With PBE, we obtain for tetragonal Zr<sub>2</sub>OsCu(110) surface (space group P4/mmm) (film thickness 6.9 Å) a surface energy σ of 1.6 J m-2.
Experiment gives Mg0.5Zn0.5O (alloy) a band gap of 4.5 eV (film, metastable solid solution). With HSE06, we obtain for orthorhombic MgZnO<sub>2</sub> (space group Pmn2<sub>1</sub>) (biaxial ε<sub>∥</sub> = +1% on (001) ≡ {100}_tet) a calculated largest energy gap near the Fermi level of 3.462 eV and a calculated energy of the lowest unoccupied state relative to the highest occupied state of 3.462 eV.
Calculations on alpha-quartz silica with RPBE (remark: doubtful) yield a reciprocal of the direction-averaged inverse hole effective mass of 3.329 m0.
Calculations on a neutral tellurium vacancy in monoclinic Cd<sub>3</sub>SeTe<sub>2</sub> (space group C2) (24-atom cell, μ<sub>i</sub> = μ<sub>i</sub>(pure element)) with PBEsol yield a formation energy E<sub>f</sub> of 2.2 eV.
With PET-OMAD-S (machine-learned potential), we obtain for tetragonal InGa<sub>2</sub>Sn<sub>3</sub> (space group I-4m2) (remark: doubtful: the cell is unstable against strain in DFT) an elastic stiffness c11 of 21.39 GPa, an elastic stiffness c12 of 113.5 GPa, an elastic stiffness c13 of 35.67 GPa, an elastic stiffness c33 of 93.91 GPa and an elastic stiffness c44 of 0.57 GPa.
Calculations on a neutral tungsten vacancy in ReO3-type tungsten(VI) oxide (32 atoms/cell) with PBEsol yield an average outward breathing displacement of the defect's nearest neighbours of 0.026 Å and a maximum host-atom displacement of 0.026 Å.
With PBEsol, we obtain for monoclinic Ge<sub>3</sub>Sn<sub>2</sub>SiN<sub>8</sub> (space group Pm) a unit cell dimension a of 8.171 Å, a lattice constant b of 3.154 Å and a lattice constant c of 8.252 Å.
With r²SCAN+SOC, we obtain for trigonal Hf<sub>2</sub>ZrC<sub>3</sub> (space group P-3m1) a density of electronic states g(E) within roughly 0.2 eV on either side of the Fermi level of 0.120 states/eV per atom.
With LDA, we obtain for an antimony dopant on a sulfur site (site 3 of 3) in trigonal TiMoS<sub>3</sub>Se (space group P3m1) (substituted fraction x = 1/12) a ΔE<sub>sub</sub> of 2.2 eV.
With PBEsol, we obtain for monoclinic BiSbAs<sub>2</sub>O<sub>8</sub> (space group Pm) a formation enthalpy of -1.3 eV/atom.
Calculations on a neutral C interstitial in VWMoSi6 (space group Fmm2) (27-atom cell) with PBE yield a maximum host-atom displacement of 0.279 Å.
With MACE-MPA-0 (machine-learned potential), we obtain for tetragonal GeSiO<sub>4</sub> (space group P-42<sub>1</sub>m) a formation enthalpy of -2.3 eV/atom.